Simulation summary

Task: estimate the optB88-vdW result for SnGeSi5C5 (Cm) (remark: doubtful: it includes the strain energy of another functional's geometry).
Answer: energy relative to the composition-weighted average of Ge2Si5C5 and Sn2Si5C5 in their Cm forms -24.72 meV/atom